DFT results

Compound & Case & Theory & Remark & Result \\
\hline
amorphous InGaZnO4 & Ga atom (bonded to 5 O; 2.60 Å from the defect) at interstitial H (charge -1; as a hydroxyl; nearest metals Ga at 2.4 Å, Ga at 2.6 Å, Zn at 2.9 Å, In at 2.9 Å and Zn at 3.0 Å) & LAK on r2SCAN geometries & such values missed their lab check; a learned potential made the glass; it may ionize in a larger cell; metals trap two of the electrons, and in HSE06 such forms are almost never as stable as charge +1; includes a lasting rearrangement of the glass & C_Q (e²qQ/h) of ⁷¹Ga -19.9 MHz \\
α-cristobalite SiO2(101) with 4.9 single silanols per nm² & reaction Zn-O-H* + Hf(NMe2)4 → Zn-O-Hf(NMe2)3* + HNMe2 (next cycle's ligand exchange; following O-H* + ZnMe2 → O-ZnMe* + CH4 and then O-ZnMe* + H2O → O-Zn(OH)* + CH4; the grafted Zn is bonded to one O and one OH of the surface), 1.63 nm² cell & transition-state theory on RPBE//r2SCAN+rVV10 & r2SCAN+rVV10 missed its lab check on barriers; a barrierless path may exist; a lower path may exist; the products lie above the transition state & log10 of the rate constant in s⁻¹ from the adsorbed state at 100 °C 10.2; log10 of the rate constant in s⁻¹ from the adsorbed state at 200 °C 10.8 \\